First-principles data

When intermetallic Ta$_4$Ir$_5$Zn (space group P4/mmm) is calculated with r²SCAN, the mean Bader charge (Ta) is 1.37 e, the mean Bader charge (Ir) is -1.20 e and the mean Bader charge (Zn) is 0.53 e.
We ran r2SCAN+rVV10 on BaCaInN (space group Cmcm) and found that its mean Bader charge (Ba) is 1.19 e, its mean Bader charge (Ca) is 1.38 e, its mean Bader charge (In) is -0.62 e and its mean Bader charge (N) is -1.95 e.
When Mg1 Na2 Po2 (space group Ibam) is calculated with r2SCAN+rVV10, the mean Bader charge (Na) is 0.84 e, the mean Bader charge (Mg) is 1.56 e and the mean Bader charge (Po) is -1.62 e.
When Cl8 Fe2 Sb1 (space group C2/m) is calculated with r2SCAN+U+rVV10, the mean Bader charge (Fe) is 1.42 e, the mean Bader charge (Sb) is 1.76 e and the mean Bader charge (Cl) is -0.58 e.